First-principles data

compound & space group & case & method & average DOS within approximately ±0.2 eV of the Fermi level [states/eV per atom] \\
\hline
orthorhombic OsRuB$_{4}$ & Pmm2 & (110) facet, 12.2 Å thick film & DFT (r2SCAN) & 0.287 \\